{"compound": "hexagonal Co3N", "space_group": "No. 182", "method": "DFT (PBEsol)", "V/N [Å³/atom]": 9}
{"compound": "trigonal Sn2Pt3S5Se5", "space_group": "No. 156", "method": "rev-vdW-DF2", "V/N [Å³/atom]": 22}
{"compound": "tetragonal Ba2AgCd4Al3", "space_group": "No. 115", "method": "DFT (PBEsol)", "V/N [Å³/atom]": 25}
{"compound": "rhombohedral ordered Ba0.5Sr0.5ZrO3", "space_group": "No. 160", "system": "P = 10 GPa", "method": "DFT (r2SCAN)", "V/N [Å³/atom]": 14}